First-principles data

According to DFT-LDA, GaTeCl (No. 11) (remark: without LO-TO splitting) has a highest zone-center phonon frequency of 399 cm-1.